DFT results

Q: What does r²SCAN give for tetragonal Pt$_{2}$CuBe (No. 123)?
A: The root-mean-square Fermi velocity is 8.41 10⁵ m/s, the plasma frequency along a is 6.90 eV, the plasma frequency along b is 6.90 eV and the plasma frequency along c is 6.87 eV.

As measured, Mg2SiO4 (forsterite, Pnma) has a thermal conductivity of 3.3 W/(m K) (ceramic).
Q: What does HSE give for Mg2SiO4 (P-3m1)?
A: The lattice thermal conductivity along a at 300 K by the Boltzmann equation in HSE06 is 5.09 W/(m K), the lattice thermal conductivity along b at 300 K by the Boltzmann equation in HSE06 is 5.09 W/(m K), the lattice thermal conductivity along c at 300 K by the Boltzmann equation in HSE06 is 12.83 W/(m K), the free path beyond which half of the heat is carried at 300 K by the Boltzmann equation in HSE06 is 15.3 nm, the mean lattice thermal conductivity with one isotope of each element at 300 K by the Boltzmann equation in HSE06 is 7.83 W/(m K) and the share of the heat-carrying phonons' scattering that is by four-phonon collisions at 300 K by the Boltzmann equation in HSE06 is 7.6 %.

Q: What does r²SCAN+rVV10 give for tetragonal Cs$_{4}$O(111) (No. 141) (remark: perhaps lowered by a distortion)?
A: The surface energy is 0.06 J/m².

Task: estimate the r²SCAN result for SmGd3Al4O12 (Pm).
Answer: shear modulus 123 GPa and Young's modulus 307 GPa

Q: What does r²SCAN's bands fitted to HSE06's (with spin-orbit coupling) give for monoclinic CdSbP (No. 5)?
A: The band gap of the bands used, in HSE06 with spin-orbit coupling is 0.69 eV.

Task: estimate the r²SCAN result for hexagonal Sc$_{3}$Mg$_{2}$Pd$_{3}$ (No. 193).
Answer: resistivity at 300 K of a square wire 8 nm wide in r2SCAN, with any correction for spin-orbit coupling 75.4 μΩ cm, Drude lifetime of the electrons at 300 K in r2SCAN, with any correction for spin-orbit coupling 7.8 fs, phonon-limited resistivity at 77 K by Ziman's formula in r2SCAN, with any correction for spin-orbit coupling 13.13 μΩ cm, plasma energy in r2SCAN, with any correction for spin-orbit coupling 2.95 eV, rise of the phonon-limited resistivity with temperature at 300 K in r2SCAN, with any correction for spin-orbit coupling 0.354 % per K and ratio of the highest to the lowest resistivity by direction in r2SCAN, with any correction for spin-orbit coupling 1.31

Task: estimate the r²SCAN result for orthorhombic TaZnAl (No. 63).
Answer: formation energy -0.34 eV per atom

Task: estimate the r²SCAN+rVV10 result for orthorhombic Cu$_{3}$SbS$_{3}$ (No. 19).
Answer: largest acousto-optic figure of merit for longitudinal sound 241.96 10⁻¹⁵ s³/kg, largest Brillouin figure n⁷p²/ρv 8059.3 10⁻⁹ m² s/kg, change of the mean refractive index with pressure 49.55 10⁻³ per GPa and largest stress-optic coefficient 54 per TPa

Q: What does HSEsol give for tetragonal MgHgTe$_{2}$ (No. 122)?
A: The formation energy is -0.63 eV per atom.

Q: What does r²SCAN+rVV10 give for W3MoSe8 (P-6m2)?
A: The shear modulus is 37 GPa and the Young's modulus is 90 GPa.

Q: What does r²SCAN+rVV10 give for orthorhombic Hf$_{2}$CuGe$_{4}$(061) (No. 63)?
A: The work function is 4.63 eV.

Task: estimate the r²SCAN result for orthorhombic CaY$_{2}$Ge$_{4}$O$_{12}$ (No. 67).
Answer: shear modulus 61 GPa and Young's modulus 158 GPa